First-principles data

The reaction RuO4 → RuO3* + O* at a full inhibitor layer of 2,2,6,6-tetramethyl-3,5-heptanedione (enol) (bound by Hthd → C11H19O2* + ½ H2; 1.7 per nm²) on clean TiN(100) (10 Pa gas pressure, 1.78 nm² cell) was studied in transition-state theory on optB88-vdW//r2SCAN+rVV10 (remark: not checked against measurements; from a constrained structure, not a true saddle; its electronic state is in doubt; no saddle was found; with estimated vibrations), where its log10 of the reaction probability per collision (250 °C) equals 0.0.

The reaction CoCp(CO)2 → Co(C5H5)(CO)* + CO (CoCp(CO)2 = dicarbonyl(cyclopentadienyl)cobalt) at a full inhibitor layer of (dimethylamino)trimethylsilane (bound by SiMe3(NMe2) + H* → SiC3H9* + C2H7N; 2.8 per nm²), less one molecule per cell, on amorphous SiO2 with 4.1 OH/nm² (10 Pa gas pressure, 1.45 nm² cell) was studied in transition-state theory on optB88-vdW//r2SCAN+rVV10 (remark: not checked against measurements; no saddle was found; one patch of a glass that a learned potential made; the products lie above the transition state; the slab has a lower form; with estimated vibrations), where its log10 of the reaction probability per collision (250 °C) equals -17.3.

Within transition-state theory on HSE06-D3(BJ)//r2SCAN+rVV10, the reaction RuO4 → RuO3* + O* (opening one of the surface's Si-Si bonds, with one of its O inserted into a bond of the surface) on Cl-terminated Si(100)-(2×1), one Cl per surface dimer atom (10 Pa gas pressure, 1.18 nm² cell) (remark: r2SCAN+rVV10 missed its lab check on sticking probabilities; a higher saddle may lie on the way; a lower, reacted state exists; a structure isn't fully relaxed) is found to have a log10 of the reaction probability per collision (250 °C) of 0.0.